With HSE06, we obtain for As on O's site in bixbyite In2O3 [Ia-3] (charge +3, As relaxed off the site, like an interstitial beside a vacancy) a shortest As–O distance among the neighbors of As and of its initial site of 1.81 angstrom, a radial force constant for the shortest As–O contact (counting O atoms neighbouring As or its unrelaxed site) of 16.4 eV/Å², an As–O distance for the 2nd nearest O atom among the neighbors of As and of its initial site of 1.83 angstrom, a spring constant for stretching between arsenic and the 2nd closest oxygen atom adjacent to it or to its initial position of 15.4 eV/Å², a shortest As–In distance among the neighbors of As and of its initial site of 2.53 angstrom and a radial force constant for the shortest As–In contact (counting In atoms neighbouring As or its unrelaxed site) of 9.4 eV/Å².